Computed values

* WCoSi [Pnma]: r2SCAN+rVV10 average energy of the filled Co d states -2.48 eV